Calculated properties

r²SCAN+rVV10 run on polar orthorhombic (Pca21) HfO2 with Er on 6.25% of the cation sites and compensating vacancies on 1.56% of the O sites, (001) film at +2% biaxial strain, one quasi-random Hf30Er2O63 cell finished: mean Bader charge on Er atoms = 2.21 e, mean Bader charge on Hf atoms = 2.73 e, mean Bader charge on O atoms = -1.37 e